DFT results

InGaZnO4 in the amorphous state, O atom (bonded to 2 In, 1 Ga and 1 Zn; 3.54 Å from the defect) at an O vacancy (charge 0; the missing O was bonded to 2 In and 2 Ga; nearest metals In at 1.6 Å, Ga at 2.0 Å, Ga at 2.4 Å, In at 2.6 Å and Zn at 2.9 Å) by LAK on r2SCAN geometries (remark: such values missed their lab check; a learned potential made the glass) -> ¹⁷O quadrupole coupling constant (C_Q) -1.74 MHz
bare RuAl(110), surface Al atom (bonded to 8 Ru and 6 Al; 2.1 Å below the surface's top heavy atom; one of 8 alike) by r2SCAN on r2SCAN+rVV10 geometries -> Bader charge on Al in the ground state 2.07 e, Bader charge of Al with the core hole (hole charge included) 0.59 e
quartz (SiO2) (P3221), Mg_{Si}-P_{Si}, charge 0, spin 1/2, about C1 symmetry, nucleus: O with 1 Si at 1.65 Å and 1 Mg at 1.99 Å, with the most spin by r2SCAN on HSE06 geometries (remark: HSE06, which gave the structure, may spread the hole too far; in a test radical the isotropic part was over 25% off the all-electron value) -> isotropic ¹⁷O HFCC -69.8 MHz, oxygen-17 anisotropic hyperfine constant b, defined by A∥ = a + 2b -95.0 MHz
baddeleyite (ZrO2), diffusion of the Hf_{Zr}-V_{Zr} complex, path: the lowest for long-range travel along one line, charge -4 by HSE06 hybrid DFT (remark: a rival form or path lies close; not checked against measurements) -> pressure derivative of the migration barrier, dE_m/dP -1.9 Å³, rate of change of the diffusion barrier with equibiaxial tensile strain in the (001) plane -32 meV/%, strain derivative of the migration barrier for uniaxial stress along [100] (tensile strain positive) -14 meV/%